As measured, TiC (Fm-3m) has a bulk modulus of 242 GPa (cubic, polycrystal, 293 K). Within r2SCAN, Reuss's bound at 300 K, B1 TiC is found to have a Reuss bulk modulus K$_{R}$ at 300 K (r2SCAN) of 253.9 GPa.
Within r2SCAN+rVV10, the (01-1) surface of C11H15BF2 in P-1 is found to have an E$_{surf}$ of 0.12 J/m2.
Within r2SCAN+rVV10, the (001) surface plane of triclinic (HI)(I$_{2}$) in P$\bar{1}$, #2 is found to have an ionization potential of 6.23 eV.
Within r2SCAN+rVV10, the (20-21) surface of CaCd2As2 in P-3m1 is found to have an E$_{surf}$ of 0.77 J/m2.